Computed values

formula & space group & case & functional & result \\
\hline
Ti4BN3 & Pm-3m & on the lattice of Hf4BN3 & DFT (LDA) & DOS near E$_F$ (about ±0.2 eV) 0.454 states/eV per atom \\
RuPdSi2 & Fm-3m & - & SCAN & cell volume per atom 13 Å^3/atom \\